Computed values

mBJ predicts that HfTiO$_4$ [Pc] has a conduction-band effective mass of 2.24 m0.

PBEsol gives Hf$_5$SiN$_8$ [F-43m] a conduction-band effective mass of 0.25 m0.

PBEsol predicts that BaAl$_2$TiO$_6$ [P4/mmm] has a conduction-band effective mass of 0.93 m0.

PBE gives Te$_2$V$_2$O$_9$ [Fdd2] a conduction-band effective mass of 8.69 m0.

PBE predicts that Ca$_2$ZnN$_2$ [I4/mmm] ((001) plane strained biaxially by +0.8%) has a conduction-band effective mass of 1.31 m0.

LDA gives ZnSnO2 [P4mm] a conduction-band effective mass of 0.47 m0.

LDA+U gives Hf$_3$ZrO$_8$ [P1] a conduction-band effective mass of 1.47 m0.

PBE predicts that Sn$_2$GeSiO$_8$ [R3m] has a conduction-band effective mass of 0.36 m0.

LDA gives InGa$_3$Se$_3$S [P3m1] (+1% uniaxial deformation along [0001]) a conduction-band effective mass of 0.11 m0.

PBEsol predicts that Li$_2$Co$_3$TaO$_8$ [R-3m] has a conduction-band effective mass of 1.82 m0.

PBEsol gives RbCuMnS$_2$ [I-4m2] ((100) plane strained biaxially by +0.5%) a conduction-band effective mass of 0.86 m0.

PBE gives GaSbTe3 [Cc] a conduction-band effective mass of 0.58 m0.

PBE gives Y2HgZrO6 [P21/c] a conduction-band effective mass of 1.15 m0.

r2SCAN predicts that ZnHgH$_3$F [Amm2] has a conduction-band effective mass of 0.36 m0.

PBEsol+D3 predicts that HgZn$_4$Se$_4$Te [Imm2] ((001) plane strained biaxially by +2.4%) has a conduction-band effective mass of 0.06 m0.

AM05 predicts that CSiO$_4$ [F-43m] has a conduction-band effective mass of 1.07 m0.